Computed values

## tetragonal cadmium germanium nitride (I-42d)
ωB97X results
volume per atom: 13.1 A^3/atom

## tetragonal TaTiSi (I4/mmm)
PBEsol results
volume per atom: 15.3 A^3/atom

## tetragonal FePdPt2 (P4/mmm), uniaxial [110] strain of +0.75%
PBEsol results
volume per atom: 14.3 A^3/atom

## AgBS2 (I-42d), -2% biaxial strain in the (001) plane
r2SCAN results
volume per atom: 15.9 A^3/atom